Crystal & Space group & Case & Method & Remark & Result \\
\hline
Si(111), with one F on each top Si atom & - & etch step (*Si)3Si• + CF4(g) → (*Si)3SiF + CF3(g) (the dangling bond taking F from CF4), 1.15 nm² cell & transition-state theory on r²SCAN+rVV10 & this method missed its lab check on barriers; semilocal DFT tends to lower or remove radicals' barriers & log10 of the reaction rate per free site (s⁻¹) from the gas at 1 Torr and 25 °C -13.3; log10 of the reaction rate per free site (s⁻¹) from the gas at 1 Torr and 250 °C -6.1; log10 of the reaction rate per free site (s⁻¹) from the gas at 1 Torr and 600 °C -2.0; log10 of the unimolecular rate constant in s⁻¹ at 25 °C, adsorbed state to transition state -5.8; log10 of the unimolecular rate constant in s⁻¹ at 250 °C, adsorbed state to transition state 2.2 \\
4H-SiC & P63mc & point defect Mo(Si), minimum-energy configuration at every charge state & hybrid DFT (HSE06) & not checked against measurements & P_min (q = 0), lowest principal value of the elastic dipole tensor Pij (P > 0 for expansion) 7.5 eV; median of the three elastic dipole tensor eigenvalues for the defect with charge 0 (positive when the crystal tends to expand) 12.2 eV; highest principal component of the elastic dipole tensor, P_max (charge state 0, positive for expansion of the host) 12.2 eV \\
homogeneous gas reaction in which SiF4 and AlCl3 swap ligands to yield SiClF3 and AlCl2F & - & - & ωB97X-D3(BJ) & - & distance between the Si and F atoms of the reacting bond in the first reactant 1.57 Å; Mayer bond index for the Si-F bond that reacts in the first reactant 1.20; first reactant's Hirshfeld charge on silicon 0.69 e; length of the reacting Al–Cl bond in the second reactant 2.07 Å; Mayer bond order (MBO) of the reactive Al–Cl bond in the second reactant 1.27; Hirshfeld charge of the aluminum atom in the second reactant 0.54 e \\
dissociation of SiOFBr into SiFBr and O in the gas phase & - & - & ωB97M-V//ωB97X-D3(BJ) & not checked against measurements & bond dissociation energy at 0 K 5.28 eV \\
the reaction cyclo[C(C(CH3)2)CHCHC(CH3)CHCH]* + O* → cyclo[C(C(CH2)(CH3))CHCHC(CH3)CHCH]* + OH* on Ru(10-11) & - & - & optB88-vdW//rev-vdW-DF2 & the same calculation in rev-vdW-DF2 missed its lab check & transition-state energy relative to the separately adsorbed reactants 1.26 eV \\
splitting of surface-bound CH3CH into surface-bound CH2CH and one hydrogen adatom on the nickel/silicon-terminated (010) face of NiSi (b the shortest axis, c the longest) & - & - & rev-vdW-DF2 & not checked against measurements & energy change of the surface reaction, each species adsorbed on its own 0.13 eV \\
bare, unpassivated (10-10) AlN & - & surface Al atom (bonded to 3 N, and to C of the adsorbate; 0.1 Å above the adsorbate-free surface's top heavy atom; one of 2 alike) beside reacted InMe3 (split into CH3In (on N) and 2 × CH3 (on Al)), at a coverage of 1.08/nm² & r²SCAN on r²SCAN+rVV10 geometries & other products may be lower & Al Bader charge (ground state) 2.38 e; Bader atomic charge q(Al) in the core-hole final state, hole charge counted 2.58 e; range of initial-state Al 2p3/2 core-level shifts among like atoms (max − min) 0.12 eV \\
the gas-phase ion-pair formation e⁻ + GeCl2I → GeClI⁺ + Cl⁻ + e⁻ & - & - & PBE0-D3(BJ)//ωB97X-D3(BJ) & not checked against measurements & thermodynamic threshold energy at 0 K 8.00 eV \\